Compound  Symmetry  Theory  Density [g/cm³]  Mean distance to the nearest neighbour [Å]  Lattice constant a [Å]  Lattice constant c [Å]  Mean distance from the In site to its 8 nearest neighbours [Å]
InTi2S4I  P4/mmm, tetragonal  PBEsol  3.726  2.460  4.544  10.05  2.845